First-principles data

## Ru4Si3Zn2 in No. 139, (001) facet
RPBE results
remark: on (001), next to Zn
dissociative adsorption barrier of gas-phase H2 (RPBE): 1.55 eV
RPBE energy of the H2 dissociation transition state relative to the gas-phase molecule and clean surface: 1.55 eV

## CuIrNi40Te32 in No. 6, (001) facet
RPBE results
remark: on the CuIrTe6 side of (001), nearest to Ir
dissociative adsorption barrier of gas-phase H2 (RPBE): 0.34 eV
RPBE energy of the H2 dissociation transition state relative to the gas-phase molecule and clean surface: 0.34 eV